the F-transfer step from adsorbed Mo(C2H5)F3 to the Mo(110) surface, Mo(C2H5)F3* → Mo(C2H5)F2* + F* was studied in rev-vdW-DF2 (remark: the saddle has no imaginary mode on a rigid slab), where its Mo-F bond length in the transition state (breaking bond) equals 2.95 Å, its net QTAIM charge on the adsorbate in the transition state equals -1.30 e and its ZPE difference between transition state and initial state equals -0.02 eV.

the reaction MoNF* + H* → MoN* + HF* on Mo/N-terminated β-Mo2N(001) was studied in rev-vdW-DF2 (remark: the saddle is only one stage's, and another may be higher; DFT didn't follow the whole path), where its Mo-F bond length in the transition state (breaking bond) equals 3.12 Å, its F–H distance in the transition state, forming bond equals 0.98 Å, its ν‡ (magnitude of the imaginary frequency, fixed slab) equals 96 1/cm, its net QTAIM charge on the adsorbate in the transition state equals -0.68 e and its ZPE difference between transition state and initial state equals 0.07 eV.